DFT results

MgNaSb in #129, on the lattice of NaMgBi by PET-MAD-S 1.6 (machine-learned potential) => G_Hill 14.81 GPa, aggregate Young's modulus Y (VRH) 36.65 GPa, elastic stiffness coefficient c11 58.51 GPa, elastic stiffness coefficient c12 1.44 GPa, elastic stiffness coefficient c13 11.98 GPa, elastic stiffness coefficient c33 42.25 GPa
InB2N2As in Cm by SCAN (remark: doubtful: it includes the strain energy of another functional's geometry) => enthalpy of formation -0.13 eV per atom
beta-Ge3N4 in P63/m by DFT (PBEsol) => average volume per atom 12.4 Å^3/atom
CuWO₄ (copper tungstate) in #2, +1.5% biaxial strain in the (010) plane by DFT (PBE) => longest Cu–neighbour distance in the first coordination sphere 2.028 Å, strain perpendicular to the (010) plane -0.924 %
HfS₅Se₅V₄ in #156, at 4 GPa by PBE+D3(BJ) (remark: doubtful) => magnetization M 0.18 μB per atom
tetragonal lead titanate in #99, +0.8% biaxial strain in the (110) plane by DFT (PBEsol) (remark: doubtful) => c-axis lattice parameter 4.292 Å; vs experiment: unstrained PbTiO3 (tetragonal perovskite, P4mm): a = 3.899, c = 4.153 Å
Al₂BiLaO₆ in #121 by PBE0 => theoretical energy gap 4.36 eV
CGe₃Si₃Sn in #8, -1.5% biaxial strain in the (001) plane by DFT (PBEsol) => strain energy Es 5.103 meV atom⁻¹, average in-plane stress (tensile positive) -2.696 GPa